With r²SCAN+rVV10 on rescaled rev-vdW-DF2 geometries, we obtain for substitutional S at the Si site 0.6 Å below the Co/Si-terminated CoSi(100) surface (off-site relaxation of S) (remark: the same calculation in rev-vdW-DF2 missed its lab check on pure metals; the slab may have a lower magnetic state) an E_seg (vs. equivalent site 4.4 Å deep, negative when this site is preferred) of -1.82 eV.
With r²SCAN on HSE06 geometries, we obtain for Ge on Si's site next to a vacancy of Si in diamond cubic Si (Fd-3m) (charge +1, spin 1/2, about Cs symmetry, nucleus: Si with 3 Si at 2.34 to 2.37 Å and 1 Ge at 2.40 Å, 5.99 Å from the atom with the most spin) (remark: sensitive to the k-mesh) a Voronoi spin population of the atom of 0.031 electrons.
With CCSD(T)//PBE0-D3(BJ), we obtain for the gas-phase reaction Al(CH3CH(CH2)CH3)2(CH2CHCH2) → Al(CH3CH(CH2)CH3)2 + CH2CHCH2 (remark: not checked against measurements; the program warned about an electronic state) a ΔrH(298 K) of 285.4 kJ mol⁻¹.
Calculations on Ga-substituted 4H-SiC (P63mc, dopant concentration 7.6×10²⁰ cm⁻³, 1.56% of C positions) (periodically repeated neutral dopants, h site coordinated by 4 Si, r2SCAN lattice constants of the pristine host, site symmetry 3m, no SOC) with TASK on r²SCAN geometries (remark: not checked against measurements; another form is close in energy, and other methods may prefer it) yield an energy shift of the top of the valence band on doping, with the cores of the host atoms lined up of -0.127 eV, a retained spectral weight at the valence band maximum (VBM) of 79 %, a gallium character of the valence band edge of 1.2 %, a minority-spin VBM minus majority-spin VBM of 0.018 eV, a shift of the conduction band minimum on doping, referenced to the host atomic cores of 0.000 eV and a band-unfolding weight of the CBM state of 97 %.
Calculations on the reaction As (adatom) + Si (top layer) → As (top layer) + Si (adatom) (an adatom's exchange into the top layer) on 2×1-reconstructed clean Si(001) (2.36 nm² supercell) with RPBE//r²SCAN+rVV10 (remark: not checked against measurements; a bare dimer is flat rather than buckled in some state) yield a net energy change on reaction, ΔE of 0.00 eV.
With rev-vdW-DF2, we obtain for the reaction Mo((CH3)3CNH)(NH2)* → Mo((CH3)3CNH2)(NH)* on Mo/N-terminated β-Mo2N(001) (remark: this method puts whole depositions too far uphill; the program warned about an electronic state) a ΔE_rxn (species adsorbed separately) of 0.97 eV.
With scalar-relativistic Hartree-Fock, we obtain for an isolated neutral S–Fe atom pair (lowest state found, head-on (180° c.m. scattering), c.m. energies) (remark: not checked against measurements) a minimum approach distance at an energy of 1000 eV of 0.4688 Å and a minimum approach distance at an energy of 3000 eV of 0.3119 Å.
With r2SCAN, we obtain for P on Si's site next to a vacancy of O in alpha-quartz SiO2 (P3221) (charge -1, C1 symmetry, local vibrational mode: the highest of 2, mostly of atoms other than the defect's P, in a phonon gap) (remark: its lab check passed, but had no case like this) a harmonic frequency ω of 963 cm⁻¹.